Calculated properties

Q: What does optB88-vdW//rev-vdW-DF2 give for the reaction COOH* → CO2* + H* on Ru(0001) precovered with 11.8 O per nm² (1.02 nm² cell) (remark: the same calculation in rev-vdW-DF2 missed its lab check on clean surfaces' barriers; it binds differently on the clean surface)?
A: The energy of the transition state less that on the clean surface, both relative to the gas is 1.24 eV.